Within r2SCAN, Ca2Ni3Si2 [Pmma, #51] is found to have a volume-normalized absorption cross section of a small nanosphere in water (400–700 nm) of 25 μm²/μm³ and a volume-normalized absorption cross section of a small nanosphere in water (700–1350 nm) of 5.1 μm²/μm³.
CrFe3B2 [Fmm2] was studied in r2SCAN, where its volume-normalized absorption cross section of a small nanosphere in water (400–700 nm) equals 11 μm²/μm³ and its volume-normalized absorption cross section of a small nanosphere in water (700–1350 nm) equals 3.9 μm²/μm³.
Within r2SCAN, SrPd [P63/mmc, #194] is found to have a volume-normalized absorption cross section of a small nanosphere in water (400–700 nm) of 26 μm²/μm³ and a volume-normalized absorption cross section of a small nanosphere in water (700–1350 nm) of 9.6 μm²/μm³.
Within r2SCAN, Sc2ZnAl3 [P63/mmc, #194] is found to have a volume-normalized absorption cross section of a small nanosphere in water (400–700 nm) of 14 μm²/μm³ and a volume-normalized absorption cross section of a small nanosphere in water (700–1350 nm) of 5.7 μm²/μm³.
Within r2SCAN, Pa2O2Se [P-3m1, #164] is found to have a volume-normalized absorption cross section of a small nanosphere in water (400–700 nm) of 32 μm²/μm³ and a volume-normalized absorption cross section of a small nanosphere in water (700–1350 nm) of 8.2 μm²/μm³.
Within r2SCAN, ErCu4Cd [F-43m, #216] is found to have a volume-normalized absorption cross section of a small nanosphere in water (400–700 nm) of 18 μm²/μm³ and a volume-normalized absorption cross section of a small nanosphere in water (700–1350 nm) of 4.8 μm²/μm³.
V3Cr3B4 [Amm2, #38] was studied in r2SCAN, where its volume-normalized absorption cross section of a small nanosphere in water (400–700 nm) equals 11 μm²/μm³ and its volume-normalized absorption cross section of a small nanosphere in water (700–1350 nm) equals 4.0 μm²/μm³.
Within r2SCAN+rVV10, Sr2Pt4SnBi3 [P-4m2, #115] is found to have a volume-normalized absorption cross section of a small nanosphere in water (400–700 nm) of 23 μm²/μm³ and a volume-normalized absorption cross section of a small nanosphere in water (700–1350 nm) of 7.1 μm²/μm³.
Within r2SCAN, Mg4SnSb [P4/mmm, #123] is found to have a volume-normalized absorption cross section of a small nanosphere in water (400–700 nm) of 6.6 μm²/μm³ and a volume-normalized absorption cross section of a small nanosphere in water (700–1350 nm) of 16 μm²/μm³.
Within r2SCAN, Mg3Ga7 [C2/m, #12] is found to have a volume-normalized absorption cross section of a small nanosphere in water (400–700 nm) of 4.1 μm²/μm³ and a volume-normalized absorption cross section of a small nanosphere in water (700–1350 nm) of 1.0 μm²/μm³.
Within r2SCAN, HfRh [Pm-3m] is found to have a volume-normalized absorption cross section of a small nanosphere in water (400–700 nm) of 22 μm²/μm³ and a volume-normalized absorption cross section of a small nanosphere in water (700–1350 nm) of 5.7 μm²/μm³.
TiPtCu2 [P21/m, #11] was studied in r2SCAN, where its volume-normalized absorption cross section of a small nanosphere in water (400–700 nm) equals 12 μm²/μm³ and its volume-normalized absorption cross section of a small nanosphere in water (700–1350 nm) equals 4.4 μm²/μm³.
Within r2SCAN, La2Pd3InSn4 [P-4m2, #115] is found to have a volume-normalized absorption cross section of a small nanosphere in water (400–700 nm) of 17 μm²/μm³ and a volume-normalized absorption cross section of a small nanosphere in water (700–1350 nm) of 6.7 μm²/μm³.
Pu5Si3 [I4/mcm, #140] was studied in r2SCAN, where its volume-normalized absorption cross section of a small nanosphere in water (400–700 nm) equals 13 μm²/μm³ and its volume-normalized absorption cross section of a small nanosphere in water (700–1350 nm) equals 4.3 μm²/μm³.
Within r2SCAN, ZrCr2 [I41/amd, #141] is found to have a volume-normalized absorption cross section of a small nanosphere in water (400–700 nm) of 13 μm²/μm³ and a volume-normalized absorption cross section of a small nanosphere in water (700–1350 nm) of 4.4 μm²/μm³.
YMg2 Laves phase was studied in r2SCAN, where its volume-normalized absorption cross section of a small nanosphere in water (400–700 nm) equals 24 μm²/μm³ and its volume-normalized absorption cross section of a small nanosphere in water (700–1350 nm) equals 6.5 μm²/μm³.
Within r2SCAN, Pt5Cu7 [C222, #21] is found to have a volume-normalized absorption cross section of a small nanosphere in water (400–700 nm) of 17 μm²/μm³ and a volume-normalized absorption cross section of a small nanosphere in water (700–1350 nm) of 3.3 μm²/μm³.
zirconium carbosulfide MAX phase was studied in r2SCAN, where its volume-normalized absorption cross section of a small nanosphere in water (400–700 nm) equals 22 μm²/μm³ and its volume-normalized absorption cross section of a small nanosphere in water (700–1350 nm) equals 5.7 μm²/μm³.
Y3AsP2 [I4/mmm, #139] was studied in r2SCAN, where its volume-normalized absorption cross section of a small nanosphere in water (400–700 nm) equals 12 μm²/μm³ and its volume-normalized absorption cross section of a small nanosphere in water (700–1350 nm) equals 3.9 μm²/μm³.
Sc3ZnAl3Ge2 [P-62m, #189] was studied in r2SCAN, where its volume-normalized absorption cross section of a small nanosphere in water (400–700 nm) equals 11 μm²/μm³ and its volume-normalized absorption cross section of a small nanosphere in water (700–1350 nm) equals 3.9 μm²/μm³.
Ta4Rh3Pd9 [P-6m2, #187] was studied in r2SCAN, where its volume-normalized absorption cross section of a small nanosphere in water (400–700 nm) equals 6.6 μm²/μm³ and its volume-normalized absorption cross section of a small nanosphere in water (700–1350 nm) equals 2.2 μm²/μm³.
Within r2SCAN, Y2PtCu3Ga4 [P-4m2, #115] is found to have a volume-normalized absorption cross section of a small nanosphere in water (400–700 nm) of 25 μm²/μm³ and a volume-normalized absorption cross section of a small nanosphere in water (700–1350 nm) of 4.5 μm²/μm³.
Within r2SCAN, Ir3PtGe4 [Pm, #6] is found to have a volume-normalized absorption cross section of a small nanosphere in water (400–700 nm) of 9.7 μm²/μm³ and a volume-normalized absorption cross section of a small nanosphere in water (700–1350 nm) of 5.1 μm²/μm³.
NbV2Ga [P4/mmm] was studied in r2SCAN, where its volume-normalized absorption cross section of a small nanosphere in water (400–700 nm) equals 11 μm²/μm³ and its volume-normalized absorption cross section of a small nanosphere in water (700–1350 nm) equals 3.2 μm²/μm³.